Computed values

According to r²SCAN+rVV10, N substituting for O (site 1 of 7) in ThTa2O7 (C2/m) (1 in 28) (remark: doubtful: it includes the strain energy of another functional's geometry) has a substitutional energy of 5.19 eV.
According to r²SCAN+rVV10, Pb$_{\mathrm{Y}}$ in M'-yttrium tantalate (#13) (1/4 substitution) has a substitutional energy of 8.42 eV.
According to r2SCAN meta-GGA, Zn$_{\mathrm{Cd}}$ (site 1 of 2) in Cd1 Hg2 Te3 (#6) (1/4 substitution) has a substitutional energy of 0.09 eV.
According to r2SCAN meta-GGA, Al$_{\mathrm{Si}}$ in ordered Si$_{0.5}$Ge$_{0.5}$O$_{2}$ (#65) (1/4 substitution) (remark: doubtful: it includes the strain energy of another functional's geometry) has a substitutional energy of 0.88 eV.
At the WC level, Pb substituting for Sn in Ta2SnO6 (C2/c) (1 in 4) (remark: doubtful: it includes the strain energy of another functional's geometry) shows a substitutional energy of -0.01 eV.
At the optB88-vdW level, Bi$_{\mathrm{Sn}}$ in Au2 Ba1 S4 Sn1 (#20) (1/4 substitution) shows a substitutional energy of 1.04 eV.
According to SCAN+rVV10, Ca$_{\mathrm{Ba}}$ (site 1 of 2) in Ba3 Hf2 In1 O9 (#164) (1/6 substitution) (remark: doubtful: it includes the strain energy of another functional's geometry) has a substitutional energy of 0.83 eV.
According to PET-MAD-S 1.6 (machine-learned potential), Cs$_{\mathrm{Fr}}$ in Cu3 Fr1 Na2 P2 (#166) (1/4 substitution) has a substitutional energy of -0.02 eV.
According to r2SCAN meta-GGA, Cu$_{\mathrm{Pt}}$ (site 2 of 4) in Pt9 Sn1 Zr2 (#123) (1/18 substitution) has a substitutional energy of 1.12 eV.
At the GGA-PBEsol level, Mg substituting for Na (site 3 of 3) in Na5NpO6 (C2/m) (1 in 15) shows a substitutional energy of -2.07 eV.
According to HSE06 hybrid DFT, F$_{\mathrm{O}}$ (3-fold site) in orthorhombic SrCuO$_{2}$ (1/16 substitution) (remark: doubtful: it includes the strain energy of another functional's geometry) has a substitutional energy of -1.03 eV.
According to r2SCAN meta-GGA, Pt substituting for Au in Zr2AuAg (I4/mmm) (1 in 8) has a substitutional energy of -0.81 eV.
At the r2SCAN meta-GGA level, Ga$_{\mathrm{In}}$ in Al1 In1 Mg1 Te4 (#82) (1/5 substitution) shows a substitutional energy of 0.19 eV.
At the DFT-LDA level, Nb substituting for Zn in ZnAl2O4 spinel (Fd-3m) (1 in 8) (remark: doubtful: it includes the strain energy of another functional's geometry) shows a substitutional energy of 4.35 eV.
At the r²SCAN+D3(BJ)-ATM level, Br$_{\mathrm{F}}$ in F1 H2 O1 Rb1 (#62) (1/8 substitution) shows a substitutional energy of 2.47 eV.
According to GGA-PBEsol, Ni$_{\mathrm{Ag}}$ (5-fold site) in Ag$_{2}$HPO$_{4}$ (silver hydrogen phosphate) (#151) (1/6 substitution) has a substitutional energy of 0.87 eV.
At the GGA-PBEsol level, Sb$_{\mathrm{Ge}}$ in Ge1 In1 O3 (#162) (1/6 substitution) (remark: doubtful: two programs disagree under PBEsol) shows a substitutional energy of 2.12 eV.
According to r2SCAN meta-GGA, Mn$_{\mathrm{Sn}}$ in Ca6 O1 Sn2 (#225) (1/8 substitution) (remark: doubtful) has a substitutional energy of 3.65 eV.
According to HSE06 hybrid DFT, Cd$_{\mathrm{Au}}$ in Au4 Fr1 K1 P2 (#119) (1/16 substitution) (remark: doubtful: it includes the strain energy of another functional's geometry) has a substitutional energy of 1.36 eV.
According to HSE06 hybrid DFT, Cl$_{\mathrm{S}}$ (next to 1 Ag and 3 Ni) in Ag1 Ni6 S8 (#148) (1/16 substitution) (remark: doubtful: it includes the strain energy of another functional's geometry) has a substitutional energy of -0.14 eV.
At the r²SCAN+rVV10 level, Mo$_{\mathrm{Ta}}$ in TaSi$_{2}$ (tantalum disilicide) (#153) (1/9 substitution) shows a substitutional energy of 0.18 eV.
At the GGA-PBEsol level, In$_{\mathrm{Au}}$ (site 3 of 3) in ordered SrAu$_{2}$Ga$_{1.5}$Al$_{0.5}$ (#21) (1/12 substitution) shows a substitutional energy of 0.96 eV.
According to r2SCAN meta-GGA, Sn$_{\mathrm{Ti}}$ (site 2 of 2) in D024 TiPd$_{3}$ (#194) (1/12 substitution) has a substitutional energy of 0.63 eV.
At the PET-MAD-S 1.6 (machine-learned potential) level, Si substituting for Al (site 4 of 7) in Ru2Pt5AgAl7 (Cm) (1 in 21) shows a substitutional energy of 0.07 eV.